Calculated properties

Compound	Space group	Case	Method	Remark	Result
thermal ALD process for RuAl with RuH2(PF3)4 as the first precursor and Al(C2H5)3 as the second reactant on Al- and Ru-co-terminated RuAl(110)	-	doses: 10 Pa for 2 s then 100 Pa for 10 s, with 5 s purges	a mean-field microkinetic model on rev-vdW-DF2 (worse than guessing on published processes)	this model missed its lab check; growth from the precursor alone may be false; no growth of RuAl, with solid AlF3 favoured; that may be false, as this functional puts deposition too far uphill	net Al growth per cycle (100 °C) 0.00 atoms/nm²; net Ru growth per cycle (100 °C) 0.0058 atoms/nm²
sinoite (Si2N2O)	-	phosphorus–phosphorus defect pair (P(Si)–P(Si)), charge +1, spin 1/2, about C1 symmetry, nucleus: N with 1 P at 1.67 Å and 2 Si at 1.75 to 1.76 Å, 1.67 Å from the atom with the most spin	HSE06	this charge is never the stable one	principal ¹⁴N hyperfine value (smallest in size) 21.5 MHz; principal ¹⁴N hyperfine value (middle in size) 21.9 MHz; principal ¹⁴N hyperfine value (largest in size) 35.1 MHz; core-polarization part of the isotropic ¹⁴N hyperfine coupling -3.85 MHz
MgO	Fm-3m	Mn on Mg's site, charge +2, spin 3/2, about Oh symmetry, nucleus: O with 6 Mg at 2.09 to 2.12 Å, 3.62 Å from the atom with the most spin, mean of 8 alike	HSE06	-	principal ¹⁷O hyperfine value (smallest in size) -0.07 MHz; principal ¹⁷O hyperfine value (middle in size) -0.07 MHz; principal ¹⁷O hyperfine value (largest in size) -0.81 MHz; core-polarization part of the isotropic ¹⁷O hyperfine coupling 0.05 MHz
reaction Hf(MeCp)2(NH2)* → Hf(MeCp)(NH2)* + (MeCp)* on Hf/N-terminated HfN(100)	-	-	r²SCAN+rVV10//rev-vdW-DF2	this method puts whole depositions too far uphill	reaction energy (each species adsorbed separately) -0.58 eV
transition state for conversion of Si(CH3)4 and CH3OH into Si(CH3)3(OCH3) and CH4 by homogeneous vapor-phase protonolysis	-	singlet path	ωB97X-D3(BJ)	-	Si-C distance (breaking bond) 2.27 Å; Si-C Mayer bond order (breaking bond) 0.67; H-O distance (breaking bond) 1.07 Å; H-O Mayer bond order (breaking bond) 0.63; Si-O distance (forming bond) 1.92 Å; Si-O Mayer bond order (forming bond) 0.56
low quartz (SiO2)	-	sulfur–hydrogen defect pair (S(O)–H(i)), net spin 1 μB at charge +2 and 0 μB at charge +1, in a metastable form at charge +1	HSE06	the same atoms are lower as another defect; the pair isn't bound at some charges; such energies were too low in their lab check	vertical emission energy if radiative (electron capture at charge +2) 6.37 eV; vertical photoionization energy (hole release from charge +2) 1.45 eV
Al2O3 on (0001) 4H-SiC	-	Al atom (bonded to 2 O at 1.78 to 1.84 Å, 1 C at 2.00 Å and 1 Al at 2.49 Å; 2.0 Å from the defect's centre; 1.1 Å into the amorphous Al2O3 from the interface at the C face (000-1) of 4H-SiC) at an O vacancy (charge -2; 1.8 Å into the amorphous Al2O3 from the interface at the C face (000-1) of 4H-SiC) in a stack	HSE06	one small model of the interface	intrinsic-atomic-orbital (IAO) charge of Al (ground state) 0.78 e
adsorbate-free AlN(10-10)	-	ordered monolayer of the phosphonic acid C11H25O4P (R-PO(OH)2 → RPO3H* + H*, R = 11-hydroxyundecyl, H* on a surface anion)	r²SCAN+rVV10 on rev-vdW-DF2 geometries	not checked against measurements; a small difference, which magnifies errors; at one density or more, protons moved, so the layer isn't quite the equation's product; at one density or more, the molecules pull a cation off the surface, and may etch it	reaction energy per added molecule (on going from 3.24 to 4.32 per nm², negative if favourable) -4.2 eV